{"formula": "mercury beryllium telluride Hg2BeTe3", "sg": "Cmc2_1", "xc": "r2SCAN", "r2SCAN electron-phonon coupling constant λ at a doping of 0.1 holes per atom": 0.37, "Allen–Dynes log-average phonon frequency (0.1 holes/atom, r2SCAN) [meV]": 8.5, "anisotropic T_c at a doping of 0.1 holes per atom (r2SCAN) [K]": 0.2, "superconducting T_c at 0.1 holes/atom (r2SCAN) [K]": 0.2}
{"formula": "ordered CdSe0.75S0.25", "sg": "Pmn2_1", "xc": "r2SCAN", "r2SCAN electron-phonon coupling constant λ at a doping of 0.1 holes per atom": 0.19, "Allen–Dynes log-average phonon frequency (0.1 holes/atom, r2SCAN) [meV]": 6.7, "anisotropic T_c at a doping of 0.1 holes per atom (r2SCAN) [K]": 0.0, "superconducting T_c at 0.1 holes/atom (r2SCAN) [K]": 0.0}
{"formula": "silver cadmium indium selenide AgCdInSe3", "sg": "Cm", "xc": "r2SCAN", "r2SCAN electron-phonon coupling constant λ at a doping of 0.1 holes per atom": 0.21, "Allen–Dynes log-average phonon frequency (0.1 holes/atom, r2SCAN) [meV]": 6.1, "anisotropic T_c at a doping of 0.1 holes per atom (r2SCAN) [K]": 0.0, "superconducting T_c at 0.1 holes/atom (r2SCAN) [K]": 0.0}
{"formula": "CdZnTe2", "sg": "I-42d", "xc": "r2SCAN", "r2SCAN electron-phonon coupling constant λ at a doping of 0.1 holes per atom": 0.26, "Allen–Dynes log-average phonon frequency (0.1 holes/atom, r2SCAN) [meV]": 7.9, "anisotropic T_c at a doping of 0.1 holes per atom (r2SCAN) [K]": 0.0, "superconducting T_c at 0.1 holes/atom (r2SCAN) [K]": 0.0}
{"formula": "magnesium zinc telluride Mg2ZnTe3", "sg": "Cc", "xc": "r2SCAN", "r2SCAN electron-phonon coupling constant λ at a doping of 0.1 holes per atom": 0.48, "Allen–Dynes log-average phonon frequency (0.1 holes/atom, r2SCAN) [meV]": 6.0, "anisotropic T_c at a doping of 0.1 holes per atom (r2SCAN) [K]": 0.5, "superconducting T_c at 0.1 holes/atom (r2SCAN) [K]": 0.5}
{"formula": "AgSSb", "sg": "Pnma", "xc": "r2SCAN", "r2SCAN electron-phonon coupling constant λ at a doping of 0.1 holes per atom": 0.28, "Allen–Dynes log-average phonon frequency (0.1 holes/atom, r2SCAN) [meV]": 7.4, "anisotropic T_c at a doping of 0.1 holes per atom (r2SCAN) [K]": 0.0, "superconducting T_c at 0.1 holes/atom (r2SCAN) [K]": 0.0}
{"formula": "ZnSnGeAsP", "sg": "P1", "xc": "r2SCAN", "r2SCAN electron-phonon coupling constant λ at a doping of 0.1 holes per atom": 0.30, "Allen–Dynes log-average phonon frequency (0.1 holes/atom, r2SCAN) [meV]": 13.2, "anisotropic T_c at a doping of 0.1 holes per atom (r2SCAN) [K]": 0.0, "superconducting T_c at 0.1 holes/atom (r2SCAN) [K]": 0.0}
{"formula": "ordered AgInTe1.5S0.5", "sg": "C2", "xc": "r2SCAN", "r2SCAN electron-phonon coupling constant λ at a doping of 0.1 holes per atom": 0.38, "Allen–Dynes log-average phonon frequency (0.1 holes/atom, r2SCAN) [meV]": 6.2, "anisotropic T_c at a doping of 0.1 holes per atom (r2SCAN) [K]": 0.2, "superconducting T_c at 0.1 holes/atom (r2SCAN) [K]": 0.2}